Calculated properties

According to r²SCAN+rVV10, the reaction Ga-O-H* + SiCl4 → Ga-O-SiCl3* + HCl (next cycle's ligand exchange; following O-H* + GaMe3 → O-GaMe2* + CH4 and then O-GaMe2* + H2O → O-GaMe(OH)* + CH4 and then O-GaMe(OH)* + H2O → O-Ga(OH)2* + CH4; the grafted Ga is bonded to one O and one OH of the surface) on α-cristobalite SiO2(101) with 4.9 single silanols per nm² (1.63 nm² cell) (remark: the saddle covers only part of the step; the starting surface has a lower form) has a ΔZPE‡ relative to the adsorbed pre-reaction complex of 0.03 eV and a ZPE contribution to the barrier height measured from the separated reactants of 0.04 eV.

According to ωB97M-V/SMD//B3LYP-D4, water-induced Si–O bond scission in aqueous Si(OSiH3)(OH)2-OH (a molecular model of SiO2) (3 further explicit waters, in pure water, associative path) (remark: this method missed its lab check) has a Δ‡G at 25 °C (greatest increase from the reactants or any preceding local minimum) of 84.8 kJ/mol and a log10(k_Eyring/s⁻¹) per bond at 25 °C in pure water of -2.1.

At the r2SCAN level, an O atom (bonded to 2 In and 1 Ga; 2.43 Å from the defect) at interstitial H (charge -1; as a hydroxyl; nearest metals Zn at 2.4 Å, In at 2.6 Å, Ga at 2.6 Å, In at 2.7 Å and In at 2.9 Å) in a-InGaZnO (In:Ga:Zn = 3:1:1) (remark: such values missed their lab check; a learned potential made the glass; metals trap two of the electrons, and in HSE06 such forms are almost never as stable as charge +1; includes a lasting rearrangement of the glass) shows a ¹⁷O quadrupole coupling constant (C_Q) of 4.98 MHz and an electric-field-gradient (EFG) asymmetry η of 0.21.

According to PBEsol ΔSCF on r²SCAN+rVV10 geometries, a Zr atom (bonded to 4 N, and to 2 Ge of the surface) of intact adsorbed Zr(NMe2)4 on bare Ge(100), with buckled dimers (p(2×2)) (coverage 0.78 per nm²) (remark: not checked against measurements; less sure, as electrons probably drifted into a level that the hole pulls down; less sure for a transition metal in a compound) has a core-level Zr 3d5/2 binding-energy shift relative to Zr bonded to 4 N in gaseous Zr(NMe2)4 of 0.44 eV.

At the ωB97M-V/C-PCM//B3LYP-D4 level, the aqueous cleavage of the Si-Si bond of SiH3-SiH3 (a cluster model of silicon) by F⁻ (no further explicit waters, etchant at 1 mol/L, associative path) (remark: this method missed its lab check; the change with temperature is unreliable; rough, as its top isn't a saddle; with so few waters the barrier may be far off) shows a common logarithm of the transition-state theory (TST) rate per bond per second in 1 molar etchant at 80 °C of 7.6.

At the harmonic transition-state theory on r²SCAN+rVV10//rev-vdW-DF2 level, AlH(CH3)2(ads) → Al(CH3)2(ads) + H(ads) on Al-terminated Al3Ta(110), CH3-precovered at 8.6 nm⁻² (1.4 nm² cell) (remark: the same calculation in rev-vdW-DF2 missed its lab check on clean surfaces' barriers; the layer has a lower arrangement that the search missed; the layer rearranges into a higher form than its reference, and a lower one may exist) shows a log10 of the reactive sticking probability at 300 °C, assuming no blocking by the layer of -13.2.

According to rev-vdW-DF2, an ordered monolayer of the sulfonic acid C12H26O3S (R-SO3H → RSO3* + H*, R = dodecyl, H* on a surface anion) on adsorbate-free MgO(100) (3.79 molecules per nm², 1 per cell) (remark: this kind of calculation missed its lab check; such changes were mostly too negative) has a Φ_coated − Φ_uncoated (step in E_vac at zero band bending) of 0.81 eV.

According to HSE06 on r²SCAN geometries, an O atom (bonded to 2 Ga and 1 Zn at 1.83 to 1.99 Å) in a-Ga-Zn-O (cation ratio Ga:Zn = 2:1) (defect-free, quenched sample 6) (remark: such values missed their lab check; a learned potential made the glass) has a ¹⁷O quadrupole coupling constant (C_Q) of 6.11 MHz.

At the r²SCAN+rVV10 level, Ti on Se's site in free-standing monolayer InSe (remark: the same atoms are lower as another defect; such values missed their lab check) shows a (0/−) charge transition level above the VBM of 2.05 eV, a (0/−) charge transition level below the CBM of 0.02 eV and a defect level ε(0/-1) with respect to the vacuum level of -4.22 eV.

At the r2SCAN level, an In atom (bonded to 6 O; 3.71 Å from the defect) at an O vacancy holding one H (charge -1; as H on metal; the missing O was bonded to 2 In and 2 Ga; nearest metals Ga at 1.6 Å, Ga at 1.7 Å, In at 2.5 Å, In at 2.9 Å and In at 3.5 Å) in a-InGaZnO (In:Ga:Zn = 3:2:1) (remark: not checked against measurements; a learned potential made the glass; metals trap two of the electrons, and in HSE06 such forms are almost never as stable as charge +1; includes a lasting rearrangement of the glass; without the cell's charged background, about 0.2 eV higher per unit of positive charge; with the core hole its sign may differ) shows an initial-state In 1s core-level binding energy shift relative to the In average in the defect-free film of 0.46 eV and an initial-state In 1s core-level binding energy shift relative to the same atom in the defect-free structure of 0.06 eV.

At the binary-encounter-Bethe (BEB) theory on G0W0 levels//ωB97X-D3(BJ) level, gaseous Mn(OH)(acac) (name: (acetylacetonato)(hydroxo)manganese) (remark: not checked against measurements) shows an electron-impact ionisation rate coefficient for Maxwellian electrons at kT = 2 eV of 5e-16 m³/s, an electron-impact ionisation rate coefficient for Maxwellian electrons at kT = 3 eV of 3.9e-15 m³/s, an electron-impact ionisation rate coefficient for Maxwellian electrons at kT = 5 eV of 2.5e-14 m³/s and an electron-impact ionisation rate coefficient for Maxwellian electrons at kT = 10 eV of 1.4e-13 m³/s.

At the r²SCAN-D4//ωB97X-D3(BJ) level, the gas-phase oxidative addition IrCp + HI → IrHCpI (remark: the same calculation in ωB97M-V missed its lab check on transition metals' reaction enthalpies; strong spin-orbit coupling is left out) shows an enthalpy change from reactants to products at 298 K of -384.2 kJ/mol.

According to rev-vdW-DF2, HI on EtCp-precovered Mo(110) (2.3 EtCp/nm²) (1.75 nm² cell) (remark: an adsorbed state may be short-lived; only a state on top of the layer, and a chemisorbed one may have been missed) has a d_I–H of the adsorbed species of 1.64 angstrom.

At the LAK with a full core hole on r²SCAN geometries level, an O atom (neighbours Ga at 1.81 Å (which has 4 O), Ga at 1.86 Å (3 O), In at 2.14 Å (6 O); 3.06 Å from the defect) at an O vacancy (charge 0; the missing O was bonded to 1 Ga and 2 Zn; nearest metals Ga at 1.4 Å, Zn at 1.8 Å, Ga at 2.9 Å, Zn at 3.1 Å and Ga at 3.8 Å) in InGaZnO4 (amorphous, low density, 5.53 g/cm³) (remark: such values missed their lab check; a learned potential made the glass) shows a defect-induced shift of the same atom's O K-edge onset of -0.24 eV and an O K-edge XAS spectral centroid relative to that of the same atom in the absence of the defect of 0.03 eV.

At the PBEsol ΔSCF on r²SCAN+rVV10 geometries level, a surface In atom (bonded to 5 O, and to Cl of the adsorbate; 1.1 Å below the adsorbate-free surface's top heavy atom; one of 3 alike) beside reacted HfCl4 (split into Cl3Hf (on In and O) and Cl (on In)) on C-type (bixbyite) In2O3(111) without adsorbates (coverage 0.56 per nm²) (remark: its lab check passed, but had no case like this; its calibration, in a metal, may not carry over; other products may be lower) shows an In 3d5/2 core-level binding energy (CLBE, from the surface's pre-adsorption vacuum level, aligned to one measured peak) of 449.73 eV.

According to PBEsol ΔSCF on HSE06 geometries, an O atom (bonded to 2 Si at 1.63 to 1.98 Å and 1 Hf at 2.16 Å; 2.5 Å from the defect's centre; 0.7 Å into the amorphous SiO2 from the interface) at interstitial H (charge -1; 3.1 Å into the amorphous SiO2 from the interface) in a stack of monoclinic HfO2(001) on amorphous SiO2 (remark: atoms' shifts narrowly missed their lab check; one small model of the interface; includes this model's interface dipole) has an O 1s core-electron binding energy (CEBE) minus its mean inside the monoclinic HfO2 without the defect of 0.68 eV, an O 1s binding-energy shift excluding final-state screening, referenced to the average inside monoclinic HfO2 without the defect of -0.11 eV and a final-state component of the O 1s CLS vs. the mean line in the interior of pristine m-HfO2 of 0.79 eV.